Simulation summary

amorphous In-Ga oxide (In:Ga = 1:5), Ga atom (bonded to 4 O; 3.40 Å from the defect) at interstitial H (charge +1; as a hydroxyl; nearest metals Ga at 2.4 Å, Ga at 2.5 Å, In at 2.5 Å, Ga at 2.7 Å and Ga at 3.3 Å) by r2SCAN meta-GGA (remark: not checked against measurements; a learned potential made the glass; without the cell's charged background, about 0.2 eV higher per unit of positive charge; with the core hole its sign may differ) → initial-state ΔBE(Ga 1s) vs. the Ga mean in the defect-free film 0.69 eV, Ga 1s binding energy shift in the initial-state approximation, relative to the same atom without the defect 0.00 eV
amorphous form of Ga2O3, Ga atom (bonded to 4 O; 1.63 Å from the defect) at an O vacancy (charge +2; the missing O was bonded to 3 Ga; nearest metals Ga at 1.6 Å, Ga at 2.5 Å, Ga at 2.7 Å, Ga at 3.2 Å and Ga at 3.3 Å) by r2SCAN meta-GGA (remark: not checked against measurements; a learned potential made the glass; without the cell's charged background, about 0.2 eV higher per unit of positive charge; with the core hole its sign may differ) → initial-state ΔBE(Ga 1s) vs. the Ga mean in the defect-free film 0.74 eV, Ga 1s binding energy shift in the initial-state approximation, relative to the same atom without the defect 0.69 eV
amorphous GaZnO_x (Ga/Zn = 1/1), Ga atom (bonded to 4 O; 3.69 Å from the defect) at interstitial H (charge -1; as H on metal; nearest metals Zn at 1.6 Å, Zn at 1.8 Å, Ga at 2.8 Å, Zn at 2.9 Å and Zn at 2.9 Å) by r2SCAN meta-GGA (remark: not checked against measurements; a learned potential made the glass; usually not the lowest form at this charge; without the cell's charged background, about 0.2 eV higher per unit of positive charge; with the core hole its sign may differ) → initial-state ΔBE(Ga 1s) vs. the Ga mean in the defect-free film -0.58 eV, Ga 1s binding energy shift in the initial-state approximation, relative to the same atom without the defect -0.29 eV
amorphous mixed oxide of indium, gallium and zinc in the atomic proportions 2:3:1, Ga atom (bonded to 5 O; 3.21 Å from the defect) at an O vacancy holding one H (charge +1; as H on metal; the missing O was bonded to 1 In and 2 Ga; nearest metals Ga at 1.8 Å, In at 1.9 Å, Ga at 2.8 Å, Ga at 3.3 Å and Ga at 3.4 Å) by r2SCAN meta-GGA (remark: not checked against measurements; a learned potential made the glass; without the cell's charged background, about 0.2 eV higher per unit of positive charge; with the core hole its sign may differ) → initial-state ΔBE(Ga 1s) vs. the Ga mean in the defect-free film 0.45 eV, Ga 1s binding energy shift in the initial-state approximation, relative to the same atom without the defect 0.12 eV